Computed values

At the GGA-PBEsol level, manganese disilicide (MnSi<sub>2</sub>) [P6<sub>4</sub>22] shows a transverse sound velocity v<sub>t</sub> of the polycrystalline aggregate of 4.471 km s⁻¹ and an elastic Debye temperature θ<sub>D</sub> of 657.6 K. According to GGA-PBEsol, NiTaP [P-6m2] has an out-of-plane (c-axis) ρλ product of 55.51 10⁻¹⁶ Ω m², a Poisson's ratio (Hill) of 0.293, a v<sub>L</sub> (polycrystal) of 5.918 km s⁻¹, a transverse sound velocity v<sub>t</sub> of the polycrystalline aggregate of 3.203 km s⁻¹ and an elastic Debye temperature θ<sub>D</sub> of 452.0 K.